Simulation summary

Mn2Ti3Sb(PO4)6 in No. 146; r2SCAN+U; VB1–VB2 splitting in the spin channel of the VBM 0.87 eV; energy distance to the opposite-spin VBM 0.86 eV
NaU3O8 in P-62m; r2SCAN+U; VB1–VB2 splitting in the spin channel of the VBM 0.07 eV
CuCrS2 (copper chromium sulfide) in No. 160; r2SCAN; VB1–VB2 splitting in the spin channel of the VBM 0.00 eV
K2Y2PaSe6 (potassium yttrium protactinium selenide) in No. 12; r2SCAN+rVV10; VB1–VB2 splitting in the spin channel of the VBM 1.82 eV; energy distance to the opposite-spin VBM 1.73 eV
HgRuF5 in C2/c; r2SCAN+rVV10; VB1–VB2 splitting in the spin channel of the VBM 0.01 eV
U(HPO3)2 in No. 164; r2SCAN+rVV10; VB1–VB2 splitting in the spin channel of the VBM 0.12 eV
Cs2CuHgBr6 (cesium copper mercury bromide) in No. 139; r2SCAN+rVV10; VB1–VB2 splitting in the spin channel of the VBM 0.33 eV
Cu2NiO3 (copper nickel oxide) in No. 59; r2SCAN+U; VB1–VB2 splitting in the spin channel of the VBM 0.00 eV